Simulation summary

When monoclinic Cd₅HgS₃Te₃ (space group Cm) ((001) biaxial strain, ε = -0.8%) is calculated with HLE17, the conduction-band effective mass is 0.14 m_0.

When orthorhombic Sr₂V₂O₇ (space group Cmcm) is calculated with PBEsol, the conduction-band effective mass is 0.97 m_0.

We ran GFN1-xTB (tight binding) on brookite TiO2 (space group Pbca) (remark: doubtful) and found that its conduction-band effective mass is 2.80 m_0. In experiments on TiO2 (anatase, I41/amd), the electron mass is 1 m_e (smallest effective mass, slightly oxygen-deficient).

When C5FeO5 (space group C2/c) (at 1.5 GPa) is calculated with r2SCAN+rVV10, the conduction-band effective mass is 3.33 m_0.

When trigonal GaAl₅P₅As (space group P3m1) is calculated with HSE06, the conduction-band effective mass is 0.32 m_0.

When hexagonal Ne (space group P6₃/mmc) is calculated with HSEsol, the conduction-band effective mass is 0.76 m_0. Experimentally, Ne (solid, Fm-3m) has an electron mass of 0.5 m_e (from Wannier series of CH3I impurity, impurity exciton spectra).

When tetragonal Li₃PSe₄ (space group I-42m) is calculated with r2SCAN, the conduction-band effective mass is 1.07 m_0.

We ran PBEsol on tetragonal Na₃CrO₈ (space group I-42m) and found that its conduction-band effective mass is 2.91 m_0.

When tetragonal KCdPS₄ (space group I-4) is calculated with TASK, the conduction-band effective mass is 2.50 m_0.

When monoclinic Sc₃GaAl₄N₈ (space group Cm) ((010) biaxial strain, ε = -2%) is calculated with PBEsol, the conduction-band effective mass is 0.34 m_0.

When Na2ZnBr4 (space group Cmmm) (+2% biaxial strain in the (001) plane) is calculated with PBEsol, the conduction-band effective mass is 0.37 m_0.

When trigonal Hg₂Pb₂SSe₃ (space group P3m1) is calculated with SOGGA11, the conduction-band effective mass is 0.20 m_0.

When monoclinic Pb₂HgS₂Te (space group Cm) is calculated with PBEsol, the conduction-band effective mass is 0.25 m_0.

When monoclinic BaSrIn₄O₈ (space group Pm) (at a pressure of 4 GPa) is calculated with PBEsol, the conduction-band effective mass is 0.31 m_0.

We ran r2SCAN on Pb2HfS4 (space group Pbam) (remark: doubtful) and found that its conduction-band effective mass is 0.56 m_0.

We ran rVV10 on triclinic C₁₂H₁₂N₂Te₂ (space group P-1) (at a pressure of 3 GPa) (remark: doubtful: the cell isn't fully relaxed) and found that its conduction-band effective mass is 0.74 m_0.

We ran SOGGA on monoclinic Pb₂CdS₂Se (space group C2/m) and found that its conduction-band effective mass is 0.18 m_0.

When rhombohedral Cd₄ZnS₄Se (space group R3m) is calculated with r2SCAN, the conduction-band effective mass is 0.15 m_0.

We ran HSEsol on Na3ReO4 (space group Imm2) (remark: doubtful) and found that its conduction-band effective mass is 4.74 m_0.

We ran HSE06 on Cs2La2SSe3 (space group P3m1) and found that its conduction-band effective mass is 0.56 m_0.

When tetragonal Rb₂GeBr₂I₂ (space group I4/mmm) ((001) biaxial strain, ε = +2%) is calculated with r2SCAN, the conduction-band effective mass is 0.22 m_0.

We ran r2SCAN+SOC on La3NbO7 (space group Pnma) (+2.4% biaxial strain in the (100) plane) (remark: doubtful) and found that its conduction-band effective mass is 1.54 m_0.

When monoclinic C₅H₄N₂O₂ (space group P2₁/m) is calculated with r2SCAN+D3(BJ) (remark: doubtful), the conduction-band effective mass is 2.94 m_0.

When cubic CSe₂ (space group Pa-3) (at a pressure of 1.5 GPa) is calculated with r2SCAN+rVV10, the conduction-band effective mass is 1.48 m_0.